Calculated properties

C1 Si6 Sn1 in R3m, rhombohedral was studied in PET-OMat-S (machine-learned potential), where its volume equals 19 Å³ per atom.
Ir1 O4 Ti1 in Cmmm, orthorhombic was studied in MACE-MPA-0 (machine-learned potential), where its volume equals 11 Å³ per atom.